Crystal  Space group  System  Functional  Volume [Å³ per atom]
ordered Cd0.25Mg0.75Se0.5Te0.5  #160  at a pressure of 2 GPa  r²SCAN  29.2